Simulation summary

formula  case  functional  remark  log10 of the reactive sticking coefficient at 300 °C, neglecting site blocking by the layer
reaction Rh(acac)(cod)* → Rh(CH3C(O)CHC(CH2)O)(cod)* + H* on Rh(111) precovered with 10.2 H per nm²  1.57 nm² cell, acac: acetylacetonate, cod: 1,5-cyclooctadiene  harmonic transition-state theory on rev-vdW-DF2  this method missed its lab check on clean surfaces' barriers; any barrier to entering the layer is left out; may be too fast, as any rise to the separated fragments isn't counted  0.0
MoO2Br2* → MoO2Br* + Br* on Mo(110) precovered with 5.3 H/nm²  1.12 nm² of surface per periodic cell  harmonic transition-state theory on RPBE//rev-vdW-DF2  may be too fast, as any rise to the separated fragments isn't counted  0.0
the reaction N2H4* → 2 NH2* on Ir(111) precovered with 13.6 F per nm²  1.03 nm² cell  harmonic transition-state theory on optB88-vdW//rev-vdW-DF2  the same calculation in rev-vdW-DF2 missed its lab check on clean surfaces' barriers; any barrier to entering the layer is left out; no saddle, and the path may rise further  0.0
reaction Ru(acac)3* → Ru(CH3C(O)CHC(CH2)O)(acac)2* + H* on Ru(0001) precovered with 5.0 O per nm²  1.59 nm² cell, acac: acetylacetonate  harmonic transition-state theory on rev-vdW-DF2  this method missed its lab check on clean surfaces' barriers; any barrier to entering the layer is left out; may be too fast, as any rise to the separated fragments isn't counted  0.0
dissociation of adsorbed Si3H8 into adsorbed SiH3SiHSiH3 and H on O-covered, Si-terminated tetragonal MoSi2(112) (12.1 O nm⁻²)  1.24 nm² of surface per periodic cell  harmonic transition-state theory on r²SCAN+rVV10//rev-vdW-DF2  the same calculation in rev-vdW-DF2 missed its lab check on clean surfaces' barriers; the layer has a lower arrangement that the search missed; the surface itself rearranges; may include a further rebuilding of the surface  -8.4